formula; space group; case; theory; remark; result
platinum pernitride; Pa-3, no. 205; -; r²SCAN; -; "vibrational frequency with the highest IR intensity 625 1/cm; infrared intensity I_IR of the strongest IR-active phonon 413 km/mol; summed IR intensity ΣI_IR 705 km/mol; highest polar longitudinal optical phonon frequency 654 1/cm"
Sr2LaTaO6; P21/c; holes; r2SCAN + spin-orbit coupling; The holes are so heavy that they may hop rather than move in bands, which the calculation assumes; "thermoelectric power at 300 K and a carrier density of 1e+18 cm⁻³ 778 μV/K; thermoelectric power at 300 K and a carrier density of 1e+19 cm⁻³ 580 μV/K; thermoelectric power at 300 K and a carrier density of 1e+20 cm⁻³ 382 μV/K; thermoelectric power at 300 K and a carrier density of 1e+21 cm⁻³ 185 μV/K"